Computed values

## SrLaMgTaO₆ (space group P2₁), (112̄) slab
r²SCAN results
surface energy: 1.48 J/m²

## Hf₃N₄ (trihafnium tetranitride) (space group I4/mmm), (100) slab
r²SCAN results
surface energy: 1.13 J/m²

## cubic strontium manganese trioxide, (211) slab
r²SCAN results
remark: may be polar
surface energy: 1.93 J/m²

## Ta5C3N3 (space group Cmcm), (001) surface
r²SCAN results
surface energy: 1.18 J/m²

## K₂DyReO₆ (space group Fm3̄m), (110) slab
r²SCAN results
surface energy: 1.09 J/m²

## Pm2Sn2O7 (space group Fd-3m), (111) surface
r²SCAN+rVV10 results
remark: may be polar
surface energy: 1.90 J/m²

## Ag₂HgGeTeSe₃ (space group Cm), (001) slab
r²SCAN+rVV10 results
surface energy: 0.35 J/m²

## AlSi2S (space group P-3m1), (01-11) surface
r²SCAN results
surface energy: 1.13 J/m²

## BaLaZr₃Os₂SnS (space group P4/nmm), (001) slab
r²SCAN results
surface energy: 0.37 J/m²

## La₃BN (space group Pnma), (010) slab
r²SCAN results
surface energy: 0.63 J/m²

## CaNi₄Ga₆ (space group P6̄m2), (101̄0) slab, ISPIN = 1
r²SCAN results
surface energy: 1.21 J/m²

## Mg₅Bi₂Te₂ (space group P4̄m2), (001) slab
r²SCAN+rVV10 results
surface energy: 0.56 J/m²

## Ni₃Os₂Al₆ (space group Immm), (001) slab, ISPIN = 1
r²SCAN results
surface energy: 2.09 J/m²

## ordered Ti₃In₀.₅Ga₀.₅ (space group Cmmm), (110) slab
r²SCAN results
surface energy: 1.75 J/m²

## TiV₂C₃ (space group C2/m), (131) slab
r²SCAN results
surface energy: 1.47 J/m²

## BaPt12 (space group I4/mmm), (101) surface
r²SCAN results
surface energy: 1.22 J/m²